C22H16Cl2CuN8O8 (space group P-1) / r2SCAN+rVV10 / number of electrons in occupied 2p states per N atom: 3.3 / nitrogen 2p band centre (filled states only, valence band top at zero): -5.21 eV / number of electrons in occupied 1s states per H atom: 0.7 / hydrogen 1s band centre (filled states only, valence band top at zero): -6.17 eV / number of electrons in occupied 3p states per Cl atom: 1.4 / chlorine 3p band centre (filled states only, valence band top at zero): -8.04 eV
tetragonal Pd2SbO6 (space group P4_2/mnm) / DFT-r2SCAN / number of electrons in occupied 2p states per O atom: 4.9 / occupied O 2p band centre relative to E_F: -4.36 eV
hexagonal Dy3Ru4Al12 (space group P6_3/mmc) / DFT-r2SCAN / number of electrons in occupied 5d states per Dy atom: 2.3 / occupied Dy 5d band centre relative to E_F: -2.30 eV / number of electrons in occupied 4d states per Ru atom: 7.7 / occupied Ru 4d band centre relative to E_F: -2.33 eV / number of electrons in occupied 3p states per Al atom: 2.1 / occupied Al 3p band centre relative to E_F: -3.43 eV
orthorhombic K2VF5 (space group Immm) / r2SCAN+U / number of electrons in occupied 3p states per K atom: 6.0 / potassium 3p band centre (filled states only, valence band top at zero): -12.63 eV / number of electrons in occupied 3d states per V atom: 2.9 / vanadium 3d band centre (filled states only, valence band top at zero): -2.29 eV / number of electrons in occupied 2p states per F atom: 5.7 / fluorine 2p band centre (filled states only, valence band top at zero): -4.53 eV